Formula, System, Theory, Remark, Result
InGaZnO4 in the amorphous state, "O atom (of a hydroxyl; neighbours Ga at 2.00 Å (which has 5 O), In at 2.28 Å (5 O); H at 0.982 Å; 0.98 Å from the defect) at interstitial H (charge +1; as a hydroxyl; nearest metals Ga at 2.4 Å, In at 2.6 Å, Ga at 2.8 Å, Ga at 2.9 Å and Zn at 3.0 Å)", r²SCAN, such values missed their lab check; a learned potential made the glass; includes a lasting rearrangement of the glass, ¹⁷O quadrupolar coupling constant C_Q 6.63 MHz; asymmetry ηQ of the quadrupole coupling tensor 0.73
phenol adsorbed on α-quartz SiO2(0001) with 9.7 geminal silanols per nm², "coverage 0.70 × 10¹⁴ cm⁻², molecular state", r²SCAN+rVV10, this method missed its lab check, adsorption energy E_ads (negative = exothermic) -0.68 eV
H2O(ads) → OH(ads) + H(ads) on Ru(0001) at an O precoverage of 11.8 nm⁻², 1.02 nm² of surface per periodic cell, harmonic transition-state theory on rev-vdW-DF2, this method missed its lab check on clean surfaces' barriers, "log10(k_rev/s⁻¹) at 300 °C, per site at unit coverages 9.5; log10 of the reactive sticking coefficient at 300 °C, neglecting site blocking by the layer -5.6"